Crystal  System  Theory  Remark  Mole fraction (at the temperature where the vapor pressure is 1 Torr)
gaseous InC13H27O2 in the saturated vapor over solid In2(C5H9O2)2(C4H9)4 (C5H9O2 has SMILES [O-]CC1CCCO1, C4H9 has SMILES [CH2-]C(C)C)  molecular lattice, sp. gr. P1̄, primitive-cell Z = 1, hypothetical packing borrowed from the Al congener  r2SCAN+rVV10//rev-vdW-DF2  the same calculation in rev-vdW-DF2 missed its lab check on differences between like compounds; melting and decomposition are ignored  0.0081
gaseous AlC19H38N3O in the saturated vapor over solid Al2(C17H32N3)2(OMe)2(Me)2 (C17H32N3 has SMILES CCN(CC)C(=NC1CCCCC1)[N-]C1CCCCC1)  molecular crystal, space group C2/c, 2 formula units per primitive cell  r2SCAN+rVV10//rev-vdW-DF2  the same calculation in rev-vdW-DF2 missed its lab check on differences between like compounds; melting and decomposition are ignored  0.99
gaseous HgI2 in the saturated vapor over solid HgI2  layer lattice, sp. gr. P42/nmc, primitive-cell Z = 2  r2SCAN-D4//rev-vdW-DF2  the same calculation in rev-vdW-DF2 missed its lab check on differences between like compounds; melting and decomposition are ignored; the volume may be wrong, to judge by measurements  1
gaseous GaC6H16N in the saturated vapor over solid Ga2(NiPr2)2H4  molecular crystal, SG C2/c, 2 f.u./primitive cell, hypothetical packing modeled on the Al analog  r2SCAN+rVV10//rev-vdW-DF2  the same calculation in rev-vdW-DF2 missed its lab check on differences between like compounds; melting and decomposition are ignored; a very soft mode may overstate the entropy and pressure  0.028
gaseous Cd2Br4 in the saturated vapor over solid CdBr2  layered structure, space group R-3m, 1 formula unit per primitive cell  rev-vdW-DF2  this method missed its lab check on differences between like compounds; melting and decomposition are ignored; the volume may be wrong, to judge by measurements; this functional's sublimation energies depend on the pseudopotentials  0.0027
gaseous BeCl2 in the saturated vapor over solid BeCl2  framework structure, space group I41/acd, 16 formula units per primitive cell  r2SCAN+rVV10//rev-vdW-DF2  the same calculation in rev-vdW-DF2 missed its lab check on differences between like compounds; melting and decomposition are ignored  0.73
gaseous Ga2(C2H6NO)2(Et)4 in the saturated vapor over solid Ga2(C2H6NO)2(Et)4 (C2H6NO has SMILES NCC[O-])  molecular crystal, SG P21/c, 2 f.u./primitive cell, hypothetical packing modeled on the Al analog  r2SCAN-D4//rev-vdW-DF2  the same calculation in rev-vdW-DF2 missed its lab check on differences between like compounds; melting and decomposition are ignored; this method overstates metal-organics' vapor pressures, on average over tenfold; the molecule's bonding changes as it leaves the crystal  0.89
gaseous Cu2(C6H6F9O3P)4(O2CCF3)2 in the saturated vapor over solid Cu2(C6H6F9O3P)4(O2CCF3)2 (C6H6F9O3P has SMILES FC(F)(F)COP(OCC(F)(F)F)OCC(F)(F)F)  molecular solid, space group P21/c, 2 f.u. per primitive cell, ordered approximation to the disordered crystal  r2SCAN+rVV10//rev-vdW-DF2  the same calculation in rev-vdW-DF2 missed its lab check on differences between like compounds; melting and decomposition are ignored; a very soft mode may overstate the entropy and pressure  0.0047
gaseous MoCl5 in the saturated vapor over solid Mo2Cl10  molecular crystal, space group P21/c, 4 formula units per primitive cell  rev-vdW-DF2  this method missed its lab check on differences between like compounds; melting and decomposition are ignored; the crystal's vibrations may need more k-points; the crystal's electronic state is unsure; this functional's sublimation energies depend on the pseudopotentials  1